We ran r2SCAN on the Σ3 (110) twist grain boundary in fcc Ag (remark: a lower structure may exist) and found that its shortest Ag-Ag contact is 2.74 Å.